C10H10CdCl2N2 (P21/c); r2SCAN+rVV10; E_hull: 186 meV atom⁻¹; cohesive energy: 4.75 eV/atom; density: 2.02 g/cm3
SrF4 (No. 12); r²SCAN; occupation n_2p per F atom: 5.4; band center ε_2p − E_VBM of occupied F states: -1.74 eV
Cs4PuF10 (No. 12); r2SCAN+U; calculated minimum direct band gap: 2.05 eV; calculated band gap with SOC: 1.65 eV
La2Cu2Ge (No. 12); r²SCAN; 44 component of the elastic stiffness tensor in Voigt notation: 29.1 GPa; 55 component of the elastic stiffness tensor in Voigt notation: 20.4 GPa; 66 component of the elastic stiffness tensor in Voigt notation: 25.1 GPa; 15 component of the elastic stiffness tensor in Voigt notation: -7.3 GPa; 25 component of the elastic stiffness tensor in Voigt notation: 2.5 GPa; 35 component of the elastic stiffness tensor in Voigt notation: -9.0 GPa